Simulation summary

crystal, case, theory, remark, quadrupole coupling C_Q of ¹¹⁵In [MHz]
amorphous InGaZnO4 of low density (5.53 g/cm³), "In atom (bonded to 5 O; 2.52 Å from the defect) at an O vacancy holding one H (charge +1; as H on metal; the missing O was bonded to 1 In and 2 Zn; nearest metals Zn at 1.5 Å, Zn at 1.6 Å, In at 2.5 Å, Ga at 2.9 Å and Zn at 3.4 Å)", LAK on r²SCAN geometries, "such values missed their lab check, which had only other elements; a learned potential made the glass", 149